DFT results

When an O atom (bonded to 2 Ga and 1 Zn; to 2 Ga and 2 Zn without the defect; 1.88 Å from the defect) at an O vacancy holding two H (charge +2; as one H on metal and a hydroxyl; the missing O was bonded to 3 Ga; nearest metals Ga at 1.8 Å, Ga at 2.0 Å, Ga at 2.2 Å, Ga at 3.1 Å and Zn at 3.6 Å) in amorphous Ga-Zn-O with Ga:Zn = 5:1 is calculated with HSE06 on r2SCAN geometries (remark: such values missed their lab check; a learned potential made the glass), the ¹⁷O NMR quadrupolar coupling parameter C_Q is 5.86 MHz.
When an O atom (bonded to 3 In and 1 Ga at 1.93 to 2.34 Å) in amorphous In-Ga-O with In:Ga = 2:1 (defect-free, quenched sample 4) is calculated with HSE06 on r2SCAN geometries (remark: such values missed their lab check; a learned potential made the glass), the ¹⁷O NMR quadrupolar coupling parameter C_Q is -1.07 MHz.
We ran r2SCAN on an O atom (bonded to 1 In, 1 Ga and 2 Zn; 2.89 Å from the defect) at an O vacancy holding one H (charge -1; as H on metal; the missing O was bonded to 1 In, 1 Ga and 2 Zn; nearest metals Ga at 1.5 Å, Zn at 1.9 Å, In at 2.0 Å, Zn at 2.7 Å and Zn at 2.8 Å) in amorphous In-Ga-Zn-O (In:Ga:Zn = 5:1:6) (remark: such values missed their lab check; a learned potential made the glass; it may ionize in a larger cell; metals trap two of the electrons, and in HSE06 such forms are almost never as stable as charge +1) and found that its ¹⁷O NMR quadrupolar coupling parameter C_Q is 4.33 MHz and its EFG asymmetry parameter η is 0.69.
When an O atom (bonded to 1 In and 2 Ga; 3.38 Å from the defect) at interstitial H (charge -1; as H on metal; nearest metals Ga at 1.8 Å, In at 2.1 Å, In at 2.3 Å, In at 3.0 Å and Ga at 3.3 Å) in amorphous In-Ga-O with In:Ga = 1:1 is calculated with HSE06 on r2SCAN geometries (remark: such values missed their lab check; a learned potential made the glass; usually not the lowest form at this charge), the ¹⁷O NMR quadrupolar coupling parameter C_Q is 3.34 MHz.
We ran LAK on r2SCAN geometries on an O atom (bonded to 1 Ga and 3 Zn; 2.43 Å from the defect) at an O vacancy holding one H (charge -1; as H on metal; the missing O was bonded to 1 Ga and 3 Zn; nearest metals Zn at 1.8 Å, Zn at 1.9 Å, Ga at 2.3 Å, Zn at 2.4 Å and Zn at 3.3 Å) in amorphous Ga-Zn oxide (Ga:Zn = 1:2) (remark: such values missed their lab check; a learned potential made the glass; metals trap two of the electrons, and in HSE06 such forms are almost never as stable as charge +1; includes a lasting rearrangement of the glass) and found that its ¹⁷O NMR quadrupolar coupling parameter C_Q is -2.84 MHz.
We ran HSE06 on r2SCAN geometries on an O atom (bonded to 3 In and 1 Zn at 1.97 to 2.28 Å) in amorphous In-Zn-O with In:Zn = 1:2 (defect-free, quenched sample 6) (remark: such values missed their lab check; a learned potential made the glass) and found that its ¹⁷O NMR quadrupolar coupling parameter C_Q is -2.36 MHz.
When an O atom (bonded to 3 Ga at 1.84 to 1.95 Å) (the higher in coupling of 2 such) in amorphous Ga-Zn-O with Ga:Zn = 2:1 (defect-free, quenched sample 4) is calculated with HSE06 on r2SCAN geometries (remark: such values missed their lab check; a learned potential made the glass), the ¹⁷O NMR quadrupolar coupling parameter C_Q is 6.40 MHz.
When an O atom (bonded to 1 In, 1 Ga and 1 Zn; 2.97 Å from the defect) at an O vacancy with one H 2.6 Å away (charge -1; as H on metal; the missing O was bonded to 2 In and 2 Zn; the metals nearest to the vacant site are Zn at 1.6 Å, In at 1.9 Å, In at 2.1 Å, Zn at 2.5 Å and Zn at 3.5 Å) in amorphous In-Ga-Zn-O (In:Ga:Zn = 2:1:1) is calculated with LAK on r2SCAN geometries (remark: such values missed their lab check; a learned potential made the glass; metals trap two of the electrons, and in HSE06 such forms are almost never as stable as charge +1), the ¹⁷O NMR quadrupolar coupling parameter C_Q is 4.98 MHz.
We ran LAK on r2SCAN geometries on an O atom (bonded to 1 In and 3 Zn; 3.41 Å from the defect) at an O vacancy (charge +2; the missing O was bonded to 2 In and 1 Zn; nearest metals Zn at 2.1 Å, In at 2.4 Å, In at 2.8 Å, Zn at 3.1 Å and Zn at 3.1 Å) in amorphous In-Ga-Zn-O (In:Ga:Zn = 2:1:3) (remark: such values missed their lab check; a learned potential made the glass; includes a lasting rearrangement of the glass) and found that its ¹⁷O NMR quadrupolar coupling parameter C_Q is 3.37 MHz.
We ran LAK on r2SCAN geometries on an O atom (bonded to 1 In and 3 Ga; 3.00 Å from the defect) at interstitial H (charge +1; as a hydroxyl; nearest metals Ga at 2.4 Å, In at 2.8 Å, Ga at 2.8 Å, In at 3.0 Å and Ga at 3.1 Å) in amorphous In-Ga-O with In:Ga = 1:2 (remark: such values missed their lab check; a learned potential made the glass) and found that its ¹⁷O NMR quadrupolar coupling parameter C_Q is 2.94 MHz.
When an O atom (bonded to 3 Ga at 1.84 to 2.00 Å) (the 2nd highest in coupling of 3 such) in a-Ga₂O₃ (defect-free, quenched sample 6) is calculated with r2SCAN (remark: such values missed their lab check; a learned potential made the glass), the ¹⁷O NMR quadrupolar coupling parameter C_Q is 5.88 MHz and the EFG asymmetry parameter η is 0.24.
When an O atom (bonded to 1 In and 3 Zn; 2.86 Å from the defect) at interstitial H (charge -1; as a hydroxyl; nearest metals Zn at 2.4 Å, Zn at 2.7 Å, Zn at 2.7 Å, In at 2.8 Å and In at 2.9 Å) in amorphous In-Zn-O with In:Zn = 1:3 is calculated with HSE06 on r2SCAN geometries (remark: such values missed their lab check; a learned potential made the glass; it may ionize in a larger cell; metals trap two of the electrons, and in HSE06 such forms are almost never as stable as charge +1; includes a lasting rearrangement of the glass), the ¹⁷O NMR quadrupolar coupling parameter C_Q is 1.95 MHz.
We ran LAK on r2SCAN geometries on an O atom (bonded to 1 In and 2 Ga; 2.78 Å from the defect) at interstitial H (charge -1; as H on metal; nearest metals Ga at 1.5 Å, Ga at 2.3 Å, Ga at 2.9 Å, Ga at 3.3 Å and In at 3.4 Å) in amorphous In-Ga oxide (In:Ga = 1:5) (remark: such values missed their lab check; a learned potential made the glass; usually not the lowest form at this charge) and found that its ¹⁷O NMR quadrupolar coupling parameter C_Q is 4.72 MHz.
We ran HSE06 on r2SCAN geometries on an O atom (bonded to 1 Ga and 3 Zn; 2.97 Å from the defect) at an O vacancy holding two H (charge +2; as one H on metal and a hydroxyl; the missing O was bonded to 2 Ga and 1 Zn; nearest metals Ga at 1.8 Å, Zn at 2.2 Å, Ga at 2.9 Å, Zn at 3.1 Å and Ga at 3.2 Å) in amorphous Ga-Zn-O with Ga:Zn = 1:1 (remark: such values missed their lab check; a learned potential made the glass; the sign means little, as η is near 1) and found that its ¹⁷O NMR quadrupolar coupling parameter C_Q is 2.84 MHz.
When an O atom (bonded to 1 In, 1 Ga and 1 Zn; 2.86 Å from the defect) at interstitial H (charge -1; as H on metal; nearest metals Zn at 1.6 Å, In at 1.9 Å, Ga at 3.4 Å, Zn at 3.5 Å and Zn at 3.5 Å) in amorphous In-Ga-Zn oxide (In:Ga:Zn = 2:1:2) is calculated with HSE06 on r2SCAN geometries (remark: such values missed their lab check; a learned potential made the glass; usually not the lowest form at this charge), the ¹⁷O NMR quadrupolar coupling parameter C_Q is 4.68 MHz.
We ran HSE06 on r2SCAN geometries on an O atom (bonded to 1 Ga and 3 Zn; 3.65 Å from the defect) at interstitial H (charge +1; as a hydroxyl; nearest metals Zn at 2.5 Å, Zn at 2.6 Å, Zn at 2.6 Å, Zn at 2.7 Å and Zn at 2.7 Å) in amorphous Ga-Zn-O with Ga:Zn = 1:5 (remark: such values missed their lab check; a learned potential made the glass; includes a lasting rearrangement of the glass) and found that its ¹⁷O NMR quadrupolar coupling parameter C_Q is 3.20 MHz.
When an O atom (bonded to 1 In and 2 Ga; 3.46 Å from the defect) at interstitial H (charge -1; as a hydroxyl; nearest metals Ga at 2.5 Å, Ga at 2.6 Å, In at 2.8 Å, Ga at 2.8 Å and Ga at 3.6 Å) in amorphous In-Ga-Zn-O (In:Ga:Zn = 1:4:1) is calculated with r2SCAN (remark: such values missed their lab check; a learned potential made the glass; metals trap two of the electrons, and in HSE06 such forms are almost never as stable as charge +1), the ¹⁷O NMR quadrupolar coupling parameter C_Q is 4.59 MHz and the EFG asymmetry parameter η is 0.77.
We ran HSE06 on r2SCAN geometries on an O atom (bonded to 1 In and 3 Zn; to 1 In, 1 Ga and 2 Zn without the defect; 3.60 Å from the defect) at an O vacancy (charge 0; the missing O was bonded to 2 Ga and 1 Zn; nearest metals Ga at 1.0 Å, Ga at 2.0 Å, Zn at 2.4 Å, Zn at 3.1 Å and Zn at 3.6 Å) in amorphous In-Ga-Zn-O (In:Ga:Zn = 1:3:6) (remark: such values missed their lab check; a learned potential made the glass; the sign means little, as η is near 1) and found that its ¹⁷O NMR quadrupolar coupling parameter C_Q is 1.79 MHz.
When an O atom (bonded to 3 In and 1 Zn; 3.86 Å from the defect) at an O vacancy holding two H (charge 0; as two H on metals; the missing O was bonded to 4 In; nearest metals In at 1.7 Å, In at 2.4 Å, In at 2.4 Å, In at 2.8 Å and Zn at 3.7 Å) in amorphous In-Zn-O with In:Zn = 2:1 is calculated with HSE06 on r2SCAN geometries (remark: such values missed their lab check; a learned potential made the glass; includes a lasting rearrangement of the glass), the ¹⁷O NMR quadrupolar coupling parameter C_Q is 3.68 MHz.
When an O atom (neighbours Zn at 1.92 Å (which has 3 O), Ga at 2.00 Å (4 O), Zn at 2.10 Å (5 O), In at 2.11 Å (4 O); 2.46 Å from the defect) at an O vacancy holding one H (charge +1; as H on metal; the missing O was bonded to 1 In, 1 Ga and 1 Zn; nearest metals Ga at 1.8 Å, Zn at 2.3 Å, In at 2.6 Å, Ga at 3.2 Å and Zn at 3.3 Å) in amorphous In-Ga-Zn-O (In:Ga:Zn = 1:2:1) is calculated with r2SCAN (remark: such values missed their lab check; a learned potential made the glass), the ¹⁷O NMR quadrupolar coupling parameter C_Q is 2.13 MHz and the EFG asymmetry parameter η is 0.71.
We ran HSE06 on r2SCAN geometries on an O atom (neighbours Ga at 1.91 Å (which has 5 O), In at 2.19 Å (6 O), In at 2.20 Å (5 O), In at 2.23 Å (5 O); 2.5 Å from the defect) at interstitial H (charge -1; as H on metal; nearest metals In at 1.8 Å, In at 2.2 Å, Zn at 2.8 Å, In at 3.2 Å and Ga at 3.4 Å) in amorphous In-Ga-Zn oxide (In:Ga:Zn = 3:2:1) (remark: such values missed their lab check; a learned potential made the glass; usually not the lowest form at this charge) and found that its ¹⁷O NMR quadrupolar coupling parameter C_Q is -1.63 MHz and its EFG asymmetry parameter η is 0.46.
We ran r2SCAN on an O atom (bonded to 4 In; 3.17 Å from the defect) at an O vacancy (charge +2; the missing O was bonded to 2 In and 1 Ga; nearest metals Ga at 2.1 Å, In at 2.2 Å, In at 2.3 Å, In at 3.2 Å and Zn at 3.3 Å) in amorphous In-Ga-Zn-O (In:Ga:Zn = 3:1:1) (remark: such values missed their lab check; a learned potential made the glass; includes a lasting rearrangement of the glass) and found that its ¹⁷O NMR quadrupolar coupling parameter C_Q is 1.51 MHz and its EFG asymmetry parameter η is 0.80.
We ran LAK on r2SCAN geometries on an O atom (bonded to 2 In and 1 Ga; 2.58 Å from the defect) at interstitial H (charge +1; as a hydroxyl; nearest metals In at 2.5 Å, Zn at 2.5 Å, Zn at 2.5 Å, Ga at 2.8 Å and Zn at 3.1 Å) in a-InGaZnO₄ (remark: such values missed their lab check; a learned potential made the glass) and found that its ¹⁷O NMR quadrupolar coupling parameter C_Q is 3.21 MHz.
We ran LAK on r2SCAN geometries on an O atom (of a hydroxyl; neighbours In at 2.17 Å (which has 6 O), In at 2.20 Å (6 O); H at 0.972 Å; 0.97 Å from the defect) at interstitial H (charge -1; as a hydroxyl; nearest metals In at 2.4 Å, In at 2.6 Å, In at 2.8 Å, In at 2.8 Å and In at 3.5 Å) in amorphous In-Ga-O with In:Ga = 3:1 (remark: such values missed their lab check; a learned potential made the glass; it may ionize in a larger cell; metals trap two of the electrons, and in HSE06 such forms are almost never as stable as charge +1; includes a lasting rearrangement of the glass; the sign means little, as η is near 1) and found that its ¹⁷O NMR quadrupolar coupling parameter C_Q is -6.53 MHz and its EFG asymmetry parameter η is 0.77.